{"compound": "tetragonal CuAl2", "space_group": "#140", "system": "complex of the fluorine interstitial and a copper vacancy", "method": "DFT (r2SCAN)", "remark": "not checked against measurements; only metastable, as the same atoms are lower as a pair", "formation energy relative to the most stable F site in the extreme Cu-rich limit, where a native defect has zero formation energy [eV]": 1.60, "formation energy relative to the most stable F site in the extreme Al-rich limit, where a native defect has zero formation energy [eV]": 0.71, "defect formation energy relative to the lowest-energy F site, with chemical potentials halfway between their extremes [eV]": 1.15}